Al₈Ni (I4/mmm), point defect Sn_Al (next to 11 Al and 1 Ni), on 1 of 24 sublattice sites
functional: PET-MAD-S 1.6 (machine-learned potential)
substitutional energy: 1.10 eV